Computed values

| Crystal | Symmetry | System | Theory | Result |
|---|---|---|---|---|
| Hf$_{8}$ON$_{7}$ | #225 | - | r²SCAN | theoretical density 13.76 g/cm³; E$_{coh}$ 7.39 eV per atom; electronic density of states at the Fermi level N(E$_{F}$) 0.282 per eV per atom |
| BaLa2O4 | Pnma | (302) surface | r2SCAN+rVV10 | γ$_{surf}$ 0.97 J m-2 |